Computed values

compound & case & method & remark & initial-state energy (molecule next to the bond) referenced to the free gas and the bare glass [eV] \\
\hline
amorphous SiO2 with one OH group to six Si (modelled as Si36O75H6) & reaction Si-OH + H2 → Si-H + H2O of one molecule with one Si-OH bond, at one 1.62 Å bond picked as typical, with the attacked Si bonded to 4 O, and the leaving O to 1 H and 1 Si at an angle of 124° to the bond & PBE0-D3(BJ) on r2SCAN+rVV10 geometries & not checked against measurements; the glass is a bond-switching model & 0.00 \\
porous OSG (SiCOH) with CH3/Si = 2/3 (Si₂₇C₁₈O₄₅H₅₄ cell) & reaction Si-CH3 + H2O → Si-OH + CH4 of one molecule with one Si-CH3 bond, at one 1.84 Å bond picked as typical, with the attacked Si bonded to 3 O and 1 C, and the leaving C to 3 H and 1 Si at angles of 110°, 111° and 111° to the bond & r2SCAN on r2SCAN+rVV10 geometries & not checked against measurements; the glass is a bond-switching model & -0.35 \\
hydrogenated amorphous silicon carbide (a-SiC:H, 42 at.% H, Si₄₀C₄₄H₆₀ cell) & reaction Si-Si + HF → Si-F + H-Si of one molecule with one Si-Si bond, at one 2.47 Å bond picked for a low transition state, with the attacked Si bonded to 3 C and 1 Si, and the leaving Si to 3 C and 1 Si at angles of 101°, 110° and 119° to the bond & PBE0-D3(BJ) on r2SCAN+rVV10 geometries & not checked against measurements; the glass is a bond-switching model & 0.32 \\
organosilicate glass (SiCOH) with CH3/Si = 1 (Si₂₂C₂₂O₃₃H₆₆ model) & reaction Si-O + HF → Si-F + H-O of one molecule with one Si-O bond, at one 1.62 Å bond picked as typical, with the attacked Si bonded to 3 O and 1 C, and the leaving O to 2 Si at an angle of 150° to the bond & PBE0-D3(BJ) on r2SCAN+rVV10 geometries & not checked against measurements; the glass is a bond-switching model & -0.44 \\
organosilica glass (SiCOH) with Si:CH3 = 3:1 (model composition Si₃₀C₁₀O₅₅H₃₀) & reaction Si-O + HCl → Si-Cl + H-O of one molecule with one Si-O bond, at one 1.62 Å bond picked as typical, with the attacked Si bonded to 4 O, and the leaving O to 2 Si at an angle of 137° to the bond & r2SCAN on r2SCAN+rVV10 geometries & not checked against measurements; the glass is a bond-switching model & 0.05 \\
borophosphosilicate glass with three B and two P to 14 Si (modelled as Si28B6P4O75) & reaction P-O + HF → P-F + H-O of one molecule with one P-O bond, at one 1.56 Å bond picked for a low transition state, with the attacked P bonded to 4 O, and the leaving O to 1 P and 1 Si at an angle of 147° to the bond & PBE0-D3(BJ) on r2SCAN+rVV10 geometries & not checked against measurements; the glass is a bond-switching model & -0.26 \\
a-CaMgSi₂O₆ & reaction Si-O + H2O → Si-OH + H-O of one molecule with one Si-O bond, at one 1.62 Å bond picked as typical, with the attacked Si bonded to 4 O, and the leaving O to 1 Si and 2 Ca at angles of 94° and 108° to the bond & r2SCAN+rVV10 & not checked against measurements; a learned potential made the glass; other bonds change too; the search is unsure in glasses with a metal & -0.08 \\
fluorosilicate glass (SiOF) with 7% F (modelled as Si36F8O68) & reaction Si-O + HCl → Si-Cl + H-O of one molecule with one Si-O bond, at one 1.62 Å bond picked for a low product, with the attacked Si bonded to 1 F and 3 O, and the leaving O to 2 Si at an angle of 135° to the bond & r2SCAN+rVV10 & not checked against measurements; the glass is a bond-switching model & -0.40 \\
a-SiCN:H with 39 at.% H (modeled as Si₃₆N₂₂C₂₈H₅₄) & reaction Si-N + HF → Si-F + H-N of one molecule with one Si-N bond, at one 1.77 Å bond picked as typical, with the attacked Si bonded to 1 N and 3 C, and the leaving N to 3 Si at angles of 113° and 119° to the bond & rev-vdW-DF2 on r2SCAN+rVV10 geometries & not checked against measurements; the glass is a bond-switching model & -0.54 \\
amorphous organosilica (SiCOH) with a quarter of its siloxane linkages replaced by Si-CH₂-Si (represented by Si₃₂C₁₆O₄₈H₃₂) & reaction Si-O + H2O → Si-OH + H-O of one molecule with one Si-O bond, at one 1.63 Å bond picked for a low transition state, with the attacked Si bonded to 4 O, and the leaving O to 2 Si at an angle of 134° to the bond & r2SCAN+rVV10 & not checked against measurements; the glass is a bond-switching model & -0.52 \\
amorphous silicon nitride with 20 at.% incorporated H (SiN:H, simulated as Si₄₄N₆₂H₂₆) & reaction Si-N + H2 → Si-H + H-N of one molecule with one Si-N bond, at one 1.75 Å bond picked for a low transition state, with the attacked Si bonded to 4 N, and the leaving N to 3 Si at angles of 116° and 133° to the bond & PBE0-D3(BJ) on r2SCAN+rVV10 geometries & not checked against measurements; the glass is a bond-switching model & -0.02 \\
a-Hf₂Si₂O₅N₂ & reaction Hf-N + H2O → Hf-OH + H-N of one molecule with one Hf-N bond, at one 2.08 Å bond picked as typical, with the attacked Hf bonded to 5 O and 2 N, and the leaving N to 1 Si and 2 Hf at angles of 106° and 122° to the bond & PBE0-D3(BJ) on r2SCAN+rVV10 geometries & not checked against measurements; a learned potential made the glass; other bonds change too; the search is unsure in glasses with a metal & -0.81 \\
hydrogen-free silicon oxycarbide glass with 9 atomic percent carbon (simulated as Si₄₂C₁₀O₆₄) & reaction Si-O + H2O → Si-OH + H-O of one molecule with one Si-O bond, at one 1.67 Å bond picked for a low transition state, with the attacked Si bonded to 4 O, and the leaving O to 2 Si at an angle of 133° to the bond & PBE0-D3(BJ) on r2SCAN+rVV10 geometries & not checked against measurements; the glass is a bond-switching model; other bonds change too & -0.75 \\
hydrogenated amorphous carbon (a-C:H) with 36% H (modelled as C96H54) & reaction C=C + HF → C(F)-CH of one molecule with one C=C bond, at one 1.34 Å bond picked as typical, with the attacked C bonded to 3 C, and the double bond's other C to 1 H and 2 C at angles of 118° and 118° to the bond & PBE0-D3(BJ) on r2SCAN+rVV10 geometries & not checked against measurements; the glass is a bond-switching model & 1.17 \\
a-MgSiO₃ & reaction Si-O + HF → Si-F + H-O of one molecule with one Si-O bond, at one 1.59 Å bond picked for a low transition state, with the attacked Si bonded to 4 O, and the leaving O to 1 Si and 2 Mg at angles of 90° and 135° to the bond & rev-vdW-DF2 on r2SCAN+rVV10 geometries & not checked against measurements; a learned potential made the glass; other bonds change too; the search is unsure in glasses with a metal; counted from a lower form of the glass & -0.95 \\
P-doped amorphous SiO2 (PSG) with eight Si atoms for every P atom (simulation cell Si₃₂P₄O₇₄) & reaction Si-O + HBr → Si-Br + H-O of one molecule with one Si-O bond, at one 1.63 Å bond picked for a low transition state, with the attacked Si bonded to 4 O, and the leaving O to 2 Si at an angle of 127° to the bond & r2SCAN on r2SCAN+rVV10 geometries & not checked against measurements; the glass is a bond-switching model & -0.02 \\
a-Si₄O₅N₂ & reaction Si-O + HF → Si-F + H-O of one molecule with one Si-O bond, at one 1.62 Å bond picked as typical, with the attacked Si bonded to 4 O, and the leaving O to 2 Si at an angle of 131° to the bond & r2SCAN+rVV10 & not checked against measurements; a learned potential made the glass & -0.50 \\
amorphous SiBCN (hydrogen content 8 at.%, cell composition Si₂₈B₂₄N₅₄C₈H₁₀) & reaction Si-N + NH3 → Si-NH2 + H-N of one molecule with one Si-N bond, at one 1.67 Å bond picked as typical, with the attacked Si bonded to 3 N and 1 C, and the leaving N to 3 Si at angles of 124° and 140° to the bond & r2SCAN on r2SCAN+rVV10 geometries & not checked against measurements; the glass is a bond-switching model; this glass's gap and easiest reactions may be those of defects & 2.99 \\
amorphous Si₄₀O₇₀ (SiOₓ, x = 1.75) & reaction Si-Si + HF → Si-F + H-Si of one molecule with one Si-Si bond, at one 2.32 Å bond picked as typical, with the attacked Si bonded to 3 O and 1 Si, and the leaving Si to 3 O and 1 Si at angles of 104°, 114° and 115° to the bond & r2SCAN on r2SCAN+rVV10 geometries & not checked against measurements; the glass is a bond-switching model & -0.40 \\
a-SiCN:H with 21 at.% H (modeled as Si₄₆N₃₂C₂₆H₂₈) & reaction Si-N + HF → Si-F + H-N of one molecule with one Si-N bond, at one 1.73 Å bond picked as typical, with the attacked Si bonded to 2 N and 2 C, and the leaving N to 3 Si at angles of 121° and 122° to the bond & r2SCAN on r2SCAN+rVV10 geometries & not checked against measurements; the glass is a bond-switching model; this glass's gap and easiest reactions may be those of defects & -0.24 \\
amorphous silicon nitride with excess silicon and 13 at.% incorporated H (SiN:H, simulated as Si₅₂N₅₆H₁₆) & reaction Si-Si + HF → Si-F + H-Si of one molecule with one Si-Si bond, at one 2.56 Å bond picked for a low transition state, with the attacked Si bonded to 1 H, 2 N and 1 Si, and the leaving Si to 1 N and 3 Si at angles of 89°, 118° and 126° to the bond & PBE0-D3(BJ) on r2SCAN+rVV10 geometries & not checked against measurements; the glass is a bond-switching model & -0.65 \\
a-ZrO₂ & reaction Zr-O + H2O → Zr-OH + H-O of one molecule with one Zr-O bond, at one 2.02 Å bond picked as typical, with the attacked Zr bonded to 7 O, and the leaving O to 3 Zr at angles of 107° and 145° to the bond & rev-vdW-DF2 on r2SCAN+rVV10 geometries & not checked against measurements; a learned potential made the glass; other bonds change too; the search is unsure in glasses with a metal & 0.70 \\
amorphous Y2Si2O7 & reaction Y-O + H2O → Y-OH + H-O of one molecule with one Y-O bond, at one 2.37 Å bond picked as typical, with the attacked Y bonded to 7 O, and the leaving O to 1 Si and 2 Y at angles of 87° and 129° to the bond & PBE0-D3(BJ) on r2SCAN+rVV10 geometries & not checked against measurements; a learned potential made the glass; other bonds change too; the search is unsure in glasses with a metal & 0.85 \\
a-LaAlO₃ & reaction La-O + H2O → La-OH + H-O of one molecule with one La-O bond, at one 2.48 Å bond picked as typical, with the attacked La bonded to 8 O, and the leaving O to 4 La at angles of 94°, 98° and 147° to the bond & r2SCAN+rVV10 & not checked against measurements; a learned potential made the glass; other bonds change too; the search is unsure in glasses with a metal & -0.26 \\